{"formula": "Nb3Mn2FeSi3", "sg": "Amm2", "xc": "r²SCAN+rVV10", "formation energy from the elements [eV atom⁻¹]": -0.60}